DFT results

crystal	symmetry	case	functional	remark	bulk modulus [GPa]	observed
rhombohedral Ag₂AuPt	R-3m	(1,1) superlattice	EAM (force field)	-	156	-
tetragonal Co₂FePd₃Pt₂	P4/nmm	(2,2) superlattice	MACE-MPA-0 (machine-learned potential)	-	198	-
rhombohedral Ag₃Pt₂Ti₃	R-3m	(1,1) superlattice	PET-MAD-S 1.6 (machine-learned potential)	-	143	-
monoclinic Cu₂MoNi₃Pd₂	Pm	(2,2) superlattice	EAM (force field)	-	124	-
cubic Laves phase Cr₂Ti	-	-	HISS	-	245	Cr2Ti (C14, P63/mmc): bulk modulus = 159 GPa
cubic CoIrLiSi	F-43m	(1,1) superlattice	HSE12s	-	223	-
AlInB4	Pmma	2 + 2 superlattice	r2SCAN	-	162	-
In2AsP	P4/mmm	1 + 1 superlattice	MACE-MPA-0 (machine-learned potential)	-	71	-
monoclinic Ir₂Ti	C2/m	-	PBEsol	-	293	-
orthorhombic ordered Ta₀.₅Nb₀.₅N	Pbcm	(2,2) superlattice	PBEsol	-	352	-
trigonal Cu₆InSn	P-3m1	(2,2) superlattice	SevenNet-0 (machine-learned potential)	-	108	-
galena (PbS)	-	-	SevenNet-0 (machine-learned potential)	-	50	bulk modulus = 52.8 GPa
orthorhombic PbPt₁₀Sn	Pmmm	(1,1) superlattice	PET-OMat-S (machine-learned potential)	-	195	-
monoclinic ordered InSe₀.₅S₀.₅	P2/m	(1,1) superlattice	SevenNet-l3i5 (machine-learned potential)	doubtful: it relaxed to a cell whose proportions differ from the given one's by over 8%	18	-
NbMoWAl	P4/mmm	1 + 1 superlattice	PET-MAD-S 1.6 (machine-learned potential)	-	196	-
monoclinic Fe₂NiPtV	P2/c	(2,2) superlattice	MACE-MPA-0 (machine-learned potential)	-	183	-